Ga4Rh2Sc5 (space group Pbam), (101) surface plane; r²SCAN; surface formation energy: 1.55 J/m^2
AlGaMgO4 (space group P4122); HSE; atomic volume: 9.6 Å³ per atom